{"formula": "wurtzite AlN co-doped with Be (16.7% of cation sites) and Ti (16.7% of cation sites)", "case": "0 GPa, Al32Be8Ti8N48 quasirandom supercell, single configuration", "xc": "r²SCAN+rVV10", "mean Z* of Al normal to the c axis [e]": 2.64, "average cc component of the Born effective charge tensor of Al [e]": 2.82, "mean Z* of Be normal to the c axis [e]": 1.86, "average cc component of the Born effective charge tensor of Be [e]": 1.93, "mean Z* of Ti normal to the c axis [e]": 3.47, "average cc component of the Born effective charge tensor of Ti [e]": 3.99}
{"formula": "wurtzite AlN co-doped with Mg (16.7% of cation sites) and Zr (16.7% of cation sites)", "case": "(0001) thin film under -3% biaxial strain, one quasirandom Al32Mg8Zr8N48 supercell", "xc": "r²SCAN+rVV10", "mean Z* of Al normal to the c axis [e]": 2.60, "average cc component of the Born effective charge tensor of Al [e]": 2.71, "mean Z* of Mg normal to the c axis [e]": 1.85, "average cc component of the Born effective charge tensor of Mg [e]": 1.99, "mean Z* of Zr normal to the c axis [e]": 3.92, "average cc component of the Born effective charge tensor of Zr [e]": 4.08}
{"formula": "wurtzite AlN with substitutional Mg on 12.5% of cations, charge-compensated by N vacancies on 4.17% of the N sublattice", "case": "0 GPa, Al42Mg6N46 quasirandom supercell, single configuration", "xc": "r²SCAN+rVV10", "mean Z* of Al normal to the c axis [e]": 2.50, "average cc component of the Born effective charge tensor of Al [e]": 2.63, "mean Z* of Mg normal to the c axis [e]": 1.81, "average cc component of the Born effective charge tensor of Mg [e]": 1.96, "mean Z* of N normal to the c axis [e]": -2.51, "average cc component of the Born effective charge tensor of N [e]": -2.66}
{"formula": "wurtzite Al0.67Sc0.33N with Y on 8.33% of the cation sites", "case": "(0001) film at +2% biaxial strain, one quasi-random Al28Sc16Y4N48 cell", "xc": "r²SCAN+rVV10", "mean Z* of Al normal to the c axis [e]": 2.68, "average cc component of the Born effective charge tensor of Al [e]": 2.81, "mean Z* of Sc normal to the c axis [e]": 2.99, "average cc component of the Born effective charge tensor of Sc [e]": 3.35, "mean Z* of Y normal to the c axis [e]": 3.17, "average cc component of the Born effective charge tensor of Y [e]": 3.44}